Simulation summary

Calculations on the dissociation of adsorbed HfNI3 into adsorbed HfNI2 and I on the Hf/N-terminated HfN(100) surface with r²SCAN+rVV10//rev-vdW-DF2 (remark: this method puts whole depositions too far uphill) yield a ΔE_rxn (species adsorbed separately) of 0.19 eV.
With r²SCAN+rVV10, we obtain for a 4-layer stack of GaS in AbbA BccB CbbC BaaB stacking (sites lettered from the bottom, anions in capitals) (remark: not checked against measurements) a ⟨φ⟩_2 − ⟨φ⟩_1 (layer averages of the electrostatic potential at the atoms, numbered from the lowest layer) of -4.0 mV, a net electron transfer from layer 1 to the overlying layer 2 of 0.49 ×10¹² cm⁻², a ⟨φ⟩_3 − ⟨φ⟩_2 (layer averages of the electrostatic potential at the atoms, numbered from the lowest layer) of 0.3 mV, a net electron transfer from layer 2 to the overlying layer 3 of -0.01 ×10¹² cm⁻², a ⟨φ⟩_4 − ⟨φ⟩_3 (layer averages of the electrostatic potential at the atoms, numbered from the lowest layer) of -17.2 mV and a net electron transfer from layer 3 to the overlying layer 4 of 0.55 ×10¹² cm⁻².
Calculations on an indium–indium defect pair (In_Hf–In_Hf) in monoclinic hafnium oxide (space group P2_1/c) (most stable geometry for each charge state) with HSE06 (remark: the pair may not be bound; not checked against measurements) yield an E_f(strained) − E_f(unstrained) for q = -2 at EF = E_VBM, hydrostatic ΔV/V0 = -1.5% of 161 meV, an E_f(strained) − E_f(unstrained) for q = -2 at EF = E_VBM, hydrostatic ΔV/V0 = +1.5% of -140 meV, a strain-induced shift in formation energy under -2% in-plane biaxial strain on (001), q = -2, EF = E_VBM of 354 meV, a strain-induced shift in formation energy under +2% in-plane biaxial strain on (001), q = -2, EF = E_VBM of -298 meV, a change in defect formation energy at -1% strain under uniaxial stress along [100], charge state -2, Fermi level at the VBM of 114 meV and a change in defect formation energy at +1% strain under uniaxial stress along [100], charge state -2, Fermi level at the VBM of -116 meV.
Calculations on W on Hf's site next to interstitial H in HfZrO4 (space group Pc) (net spin 2 μB at charge +1 and 1 μB at charge 0, in a metastable form at charge 0) with r2SCAN (remark: from an extrapolated curve; such barriers missed their lab check, and real ones can be far lower) yield a classical electron-capture energy barrier from the crossing of the configuration-coordinate curves, initial charge +1 of 0.06 eV and a Marcus barrier for electron capture in charge state +1 of 0.08 eV.
With r²SCAN-D4//ωB97X-D3(BJ), we obtain for the gas-phase dissociation Ge(hmds)(OH) → Ge(OH) + hmds (hmds: bis(trimethylsilyl)amido) (remark: not checked against measurements) a bond dissociation energy (BDE) at 0 K of 3.73 eV.
With HSE06, we obtain for Y on Al's site next to a vacancy of N in wurtzite AlN (space group P63mc) (charge -2, spin 1/2, about Cs symmetry, nucleus: Al with 3 N at 1.93 to 1.99 Å, 2.84 Å from the atom with the most spin, mean of 2 alike) (remark: the isotropic part lacks core polarization) a ²⁷Al isotropic hyperfine coupling constant of 304 MHz and a ²⁷Al dipolar hyperfine coupling b (A∥ = a_iso + 2b) of 16.3 MHz.
Calculations on the aqueous equilibrium [Ce(C6H5O7)(H2O)5]⁺ ⇌ [Ce(C6H5O7)(OH)(H2O)4] + H⁺ (ligand, in any protonation state: citrate) with r²SCAN-D4/SMD//B3LYP-D4 with no outer waters and a literature proton hydration energy (remark: the same calculation in ωB97M-V/SMD missed its lab check; the method's mean absolute error on like measurements is 4.0 log units) yield a pKa value at 25 °C of 2.8.
Calculations on As on B's site in cubic BAs (space group F-43m) (net spin 0 μB at charge +2 and 1 μB at charge +1) with HISS yield a configuration coordinate displacement ΔQ for the +2/+1 transition of 0.79 amu^½ Å and a largest atomic displacement between the +2 and +1 charge states of 0.04 Å.
With LDA, we obtain for Pca2₁ HfO2 with 3.12% Be on cation sites, compensated by vacancies on 1.56% of O sites (film orientation (001), biaxial strain -2%, one Hf31BeO63 SQS, switching path: uniform, polar ↔ spacer layer swap) (remark: the same calculation in r2SCAN+rVV10 missed its lab check; real films switch at far lower fields) an intrinsic Ec from the steepest slope of the path (forward) of 13.5 MV/cm and an intrinsic coercive field for backward switching, from the steepest slope of the energy path of 14.8 MV/cm.
With r²SCAN on r²SCAN+rVV10 geometries, we obtain for the reaction Si-H + H2 → Si-H + H2 of one molecule with one Si-H bond in hydrogenated a-SiCN containing 21 atom % H (Si46N32C26H28 supercell) (lowest identified by screening such bonds) (remark: the same calculation in r2SCAN+rVV10 missed its lab check on reaction energies; the glass is a bond-switching model; this glass's gap and easiest reactions may be those of defects; an exchange, so it measures only a rearrangement of the glass) a final-state energy relative to the free reactant molecule and pristine glass (by-product in the gas phase, negative if exoergic) of 0.00 eV.
With HSE06, we obtain for Si on Hf's site near the interface of monoclinic HfO2(001) on amorphous SiO2 (site bonded to 7 O atoms, 5.8 Å on the monoclinic HfO2 side of interface 1) (remark: one site in one model; this method missed its lab check) a defect level (-1/-2) above EV of a-SiO2 of 5.51 eV and a (-1/-2) charge transition level below the CBM of amorphous SiO2 of 1.96 eV.
Calculations on the reactant complex of the gas-phase protolysis Ir(acac)(CO)2 + (CH3)2NNH2 → Ir(CH3N(CH3)NH)(CO)2 + Hacac (singlet; Hacac: acetylacetone (enol), acac: acetylacetonate) with r²SCAN-D4//ωB97X-D3(BJ) (remark: not checked against measurements) yield an enthalpy relative to the separated reactants at 298 K of -26.8 kJ/mol.
With binary-encounter-Bethe (BEB) theory on G0W0 levels//ωB97X-D3(BJ), we obtain for gaseous SiMe(OH)3 (name: trihydroxy(methyl)silane) (remark: not checked against measurements) an electron energy E_max at peak ionization cross section of 85 eV.
With HSE06 ΔSCF on r²SCAN geometries, we obtain for a Zn atom (neighbours O at 1.97, 1.98, 2.09 and 2.39 Å; H at 1.70 Å; nearest metal In at 3.07 Å; 1.7 Å from the defect) at interstitial H (charge -1; as H on metal; nearest metals Zn at 1.7 Å, Zn at 1.8 Å, In at 3.0 Å, Ga at 3.0 Å and In at 3.2 Å) in amorphous In-Ga-Zn oxide (In:Ga:Zn = 2:1:2) (remark: not checked against measurements; a learned potential made the glass; usually not the lowest form at this charge; without the cell's charged background, about 0.2 eV higher per unit of positive charge) a Zn 2p core-level shift (CLS) from the mean Zn binding energy in the pristine film of -0.28 eV.
With optB88-vdW//rev-vdW-DF2, we obtain for SiH3 adsorbed on Si-terminated PtSi(011) (axes b < a < c) precovered with 3.8 CH2CHCH2 per nm² (1.58 nm² cell) (remark: the same calculation in rev-vdW-DF2 missed its lab check on clean surfaces) an energy of formation from SiH4(g) and H2(g) of -0.69 eV and a change in E_ads with respect to the pristine surface (positive = less strongly bound) of 0.22 eV.
Calculations on Si2H6 on the fully Si–Cl terminated Si(111) surface (molecular adsorbate, areal density 0.87 nm⁻²) with r²SCAN+rVV10 (remark: not checked against measurements; at best metastable, as a reacted form is lower in r2SCAN+rVV10) yield an E_ads (negative for stable adsorption) of -0.20 eV.